Computed values

formula; space group; case; theory; remark; result
monoclinic HfO2; P21/c; In on Hf's site next to Sn on Hf's site; HSE; -; "metastable trap level Et − Ev (1-/2-) 4.94 eV; metastable trap depth Ec − Et (1-/2-) 0.75 eV; metastable trap level Et − Ev (2-/3-) 4.42 eV; metastable trap depth Ec − Et (2-/3-) 1.27 eV"
monoclinic ZrO2; -; complex formed by a chlorine atom occupying an oxygen lattice site and a silicon atom occupying a zirconium lattice site; HSE; "Cl_O–Si_Zr(+5) can rearrange into a lower defect; Cl_O–Si_Zr(+5) may not be converged; the host may rearrange around Cl_O–Si_Zr(+5)"; "metastable trap level Et − Ev (5+/4+) 0.30 eV; metastable trap depth Ec − Et (5+/4+) 4.91 eV"